DFT results

## vacuum-separated ZrO2 (101) slab containing 6 cation planes and constructed from the tetragonal structure (space group P42/nmc), indexed on a 3.6 × 3.6 × 5.2 Å cell, with 2 H2O taken up on each face, doped with 1 La for Zr and 1 interstitial H per 45 Å² cell, dopants in the second cation layer
LDA on r²SCAN+rVV10 geometries results
remark: the same calculation in r2SCAN+rVV10 missed its lab check
La segregation energy with respect to the middle of the slab (negative values favour segregation): -0.782 eV per La